Computed values

Au4Cu4In (No. 87); PET-OMat-S (machine-learned potential) (remark: doubtful: it relaxed to a cell whose proportions differ from the given one's by over 8%; without LO-TO splitting); highest optical phonon frequency at Γ 200 1/cm
In4GaTe3Se2 (No. 160); PBEsol (remark: without LO-TO splitting); highest optical phonon frequency at Γ 129 1/cm
Ti3Ir2CuGaAl2 (Amm2); PBEsol (remark: without LO-TO splitting); highest optical phonon frequency at Γ 359 1/cm
TiRu5Al4 (No. 123); PET-OMAD-S (machine-learned potential) (remark: without LO-TO splitting); highest optical phonon frequency at Γ 351 1/cm
Ni3Cu2Al3 (No. 2); PET-OMat-S (machine-learned potential) (remark: without LO-TO splitting); highest optical phonon frequency at Γ 358 1/cm
ZrFeNiSi2 (I-4m2); r2SCAN (remark: without LO-TO splitting); highest optical phonon frequency at Γ 509 1/cm
AgSnCl3 (R-3); PET-MAD-S 1.6 (machine-learned potential) (remark: without LO-TO splitting); highest optical phonon frequency at Γ 240 1/cm
MgMnBi2S4Cl2 (No. 12); PET-OMat-S (machine-learned potential) (remark: not the ground state; without LO-TO splitting); highest optical phonon frequency at Γ 310 1/cm
Mg2Y3Au3Zn (No. 38); PBEsol (remark: without LO-TO splitting); highest optical phonon frequency at Γ 265 1/cm
Au4Cu5Zn (C2/m); PBEsol (remark: without LO-TO splitting); highest optical phonon frequency at Γ 206 1/cm
Ta4IrCo (No. 124); PET-OMat-S (machine-learned potential) (remark: without LO-TO splitting); highest optical phonon frequency at Γ 285 1/cm
FePt8 (No. 139); PBEsol (remark: without LO-TO splitting); highest optical phonon frequency at Γ 195 1/cm
TiNbPdZn (No. 99); PBEsol (remark: without LO-TO splitting); highest optical phonon frequency at Γ 253 1/cm
HfZrSSe3 (No. 8); rVV10 (remark: without LO-TO splitting); highest optical phonon frequency at Γ 284 1/cm
In2Ga3As3Sb2 (No. 44); PBEsol (remark: without LO-TO splitting); highest optical phonon frequency at Γ 249 1/cm
Mg4AuZn3 (R-3m); PET-MAD-S 1.6 (machine-learned potential) (remark: without LO-TO splitting); highest optical phonon frequency at Γ 247 1/cm